## triclinic Sr4Hf3Si(BO3)8 (2-11) surface in P-1
r2SCAN+rVV10 results
remark: about 0.7 eV less on a face of like energy
semi-local DFT ionization potential (IP): 7.79 eV
semilocal electron affinity χ = E_vac − EC: 1.92 eV

## KIn(SH)3 in R-3
r2SCAN+rVV10 results
shear modulus of elasticity: 6 GPa
tensile modulus: 16 GPa

## orthorhombic AgHg intermetallic in Pmma
PBEsol results
bulk modulus: 95 GPa

## monoclinic osmium zinc gallium silicide Os4ZnGa6Si (100) surface in P2
r2SCAN results
γ_surf: 1.92 J m⁻²

## monoclinic magnesium zinc oxide Mg2ZnO3 in C2/m
r2SCAN results
electron density-of-states effective mass: 0.33 mₑ
DOS effective mass md* for holes: 3.21 mₑ
smallest vertical gap to the next band up among states near the conduction band edge: 3.74 eV
effective electron mass mn* in the direction of lowest mass: 0.33 mₑ
m*e along the heaviest axis: 0.34 mₑ
energy separation between the CBM and the opposite-spin conduction band edge: 0.00 eV

## Pb2SnO4 in P42/mbc
r2SCAN results
electron effective mass m*: 0.35 mₑ

## monoclinic magnesium manganese gold telluride MgMn3Au2Te12 in P21
r2SCAN results
bulk modulus: 44 GPa

## rhombohedral calcium nickel iron oxide Ca4Ni3FeO8 in R-3m
r2SCAN+U results
E_form: -2.24 eV/atom

## GaHfO3 in P-31m
r2SCAN results
E_form: -2.84 eV/atom

## Sr11CaSi4Se10 in P21/m
HSE06 results
calculated direct band gap: 1.80 eV
calculated Eg (with SOC): 1.57 eV

## monoclinic barium iridium oxide Ba3IrO6 in P21/c
HSE06 results
calculated band gap: 1.96 eV

## orthorhombic WIr intermetallic in Pmma
r2SCAN results
bulk modulus: 354 GPa